Simulation summary

Within r2SCAN+U, scaled to measurement, Mg2SnO4 (space group P4122) is found to have an energy of Mn²⁺'s emission from r2SCAN+U of 2.54 eV.

In2Ga4Si3O15 (space group P21/m) was studied in HSEsol, where its energy of formation equals -2.28 eV per atom.

Hg3SiS2F6 (space group P-3m1) was studied in HSE06+D3, where its calculated band gap equals 4.42 eV.

Zn5I2O12 (space group P312) was studied in r2SCAN, where its calculated band gap equals 0.75 eV.